Computed values

HSE06 gives the (001) surface of CeO (cerium monoxide) in Fm-3m, No. 225 (14.8 Å film) (remark: doubtful: it includes the strain energy of another functional's geometry) a surface energy per unit area of 1.13 J/m2.
PBE0 gives the neutral point defect As_i in As1 I6 Mn1 Tl1 in P312, No. 149 (27-atom cell) (remark: doubtful) a computed widest gap in the density of states around EF of 1.816 eV.
HSE06 predicts that the point defect Bi_Te (site 3 of 5) in ordered Pb2SnS0.5Te2.5 in P3m1, No. 156 (1 in 20) has a computed widest gap in the density of states around EF of 0.598 eV and a computed energy gap between occupied and unoccupied states of 0.000 eV.
r2SCAN gives the point defect Au_Pt in skutterudite SrPt4Ge12 (12.5% Au) a length of lattice vector a of 8.701 angstrom, an avg. dopant–NN distance (6 neighbors) of 2.597 angstrom and an atomic volume change ΔΩ/Ω0 of 0.620 %.
LDA gives the (11-20) surface of Ba3Ca in P-6m2 (4.2 Å film) (remark: doubtful: it includes the strain energy of another functional's geometry) a surface energy per unit area of 0.46 J/m2.
HISS predicts that the (001) surface of Au4 Y1 in C2/m, No. 12 (9.4 Å film) has a DOS near EF (about ±0.2 eV) of 0.294 states/eV per atom.
r2SCAN predicts that the neutral point defect Sc_Cu in Al3 Cu2 Ni1 Sc2 Zr1 in Amm2, No. 38 (36-atom cell) has a mean outward NN displacement Δr around the defect of 0.119 angstrom and a largest displacement of a host atom of 0.207 angstrom.
LDA gives Fe3 Si1 Zr2 in P63/mmc, No. 194 a DOS near EF (about ±0.4 eV) of 0.795 states/eV per atom, a near-EF spin polarization of -17.42 % and a largest atomic spin magnetic moment of 1.421 μB.
EAM (force field) predicts that Co4 Fe5 in I4/mmm, No. 139 has a V/N of 11.4 A^3/atom.
r2SCAN gives the (10-10) surface of Cu1 Ge2 Pt3 Sc3 in P-62m, No. 189 (11.4 Å film) a surface energy per unit area of 1.81 J/m2.
TM gives the point defect Zr_Hf in Fe4 Hf1 Mo1 in F-43m, No. 216 (1 in 4) (remark: doubtful: it includes the strain energy of another functional's geometry) an energy of substitution of 0.27 eV.
r2SCAN gives Cl substituting for S (next to 2 Ag and 2 As) in Ag2AsS3 in Cm (1 in 15) a DOS near EF (about ±0.4 eV) of 0.007 states/eV per atom.